Computed values

r2SCAN meta-GGA predicts that La3ScMg [C2/m, #12] has a net moment of 0.0 μB/atom.

r2SCAN meta-GGA gives Y8Ru3Au2 [Cmmm, #65] a states at the Fermi level per eV per atom of its element (Y 4d) of 0.70, a states at the Fermi level per eV per atom of its element (Ru 4d) of 0.29 and a states at the Fermi level per eV per atom of its element (Au 5d) of 0.051.

r2SCAN meta-GGA predicts that KCaBiF6 [P-6, #174] has an electrons per atom (filled shells, F 2p) of 5.7 and a band centre from the valence band top (filled shells, F 2p) of -2.11 eV.

r2SCAN meta-GGA gives Ir2TaSi [Cmcm, #63] a colour CIELAB (L*) of 78, a colour CIELAB (a*) of 1, a colour CIELAB (b*) of 2 and a colour CIELAB (C*) of 2.

r2SCAN meta-GGA gives Ca2InBiN [P4/mmm, #123] an absorption of a small sphere in water (400 to 700 nm) of 14 μm²/μm³ and an absorption of a small sphere in water (700 to 1350 nm) of 6.0 μm²/μm³.

r2SCAN+rVV10 gives HgPuH2Cl8 [P-1, #2] a calculated least direct gap of 1.19 eV and a calculated band gap with spin-orbit coupling of 1.20 eV.

r2SCAN shifted to the HSE06 gap predicts that elpasolite Rb2KGaF6 has a refractive index at long wavelengths of 1.43, an electronic permittivity of 2.04, a refractive index at 589 nm of 1.43, a Abbe number of 110, an onset of direct absorption at 1 per μm of 8.85 eV and a calculated onset above band gap of 0.39 eV.

r2SCAN+rVV10 predicts that RbLiPbO2 [C2/m] has a mean Bader charge (Rb) of 0.81 e, a mean Bader charge (Li) of 0.87 e, a mean Bader charge (Pb) of 1.06 e and a mean Bader charge (O) of -1.38 e.

r2SCAN meta-GGA gives CuGeAs2 [I-42d, #122] a colour CIELAB (L*) of 61, a colour CIELAB (a*) of 1, a colour CIELAB (b*) of -6 and a colour CIELAB (C*) of 6.

r2SCAN+rVV10 shifted to the HSE06 gap gives C16H14Ag4I5N [Pc, #7] a refractive index at 589 nm (along b) of 2.11, a refractive index at 589 nm (at 5° from c) of 2.15 and a refractive index at 589 nm (nearly perpendicular to the bc plane) of 2.23.

r2SCAN meta-GGA predicts that Ca2VO4Cl [Pbcm] has a mean Bader basin volume (Ca) of 12.3 Å³, a mean Bader basin volume (V) of 7.2 Å³, a mean Bader basin volume (O) of 15.4 Å³ and a mean Bader basin volume (Cl) of 30.2 Å³.

r2SCAN shifted to the HSE06 gap gives ZnGa2SeS3 [P1] a refractive index at long wavelengths of 2.40, an electronic permittivity of 5.74, a refractive index at 589 nm of 2.51, a birefringence at long wavelengths of 0.015, a birefringence at 589 nm of 0.019 and a Abbe number of 15.

r2SCAN meta-GGA gives NbMn4P2 [P42/mnm, #136] a bulk modulus of 153 GPa.

r2SCAN meta-GGA gives Ti2Rh3Sn [P-3m1, #164] a permittivity at 633 nm (ε1) of 9.7 and a permittivity at 633 nm (ε2) of 17.

r2SCAN meta-GGA predicts that Ba2MgIn7 [P-4m2, #115] has a mean Bader basin volume (Ba) of 30.1 Å³, a mean Bader basin volume (Mg) of 10.0 Å³ and a mean Bader basin volume (In) of 32.5 Å³.

HSE06 hybrid DFT predicts that BiInRuO6 [P-31c, #163] has a calculated band gap of 0.0 eV.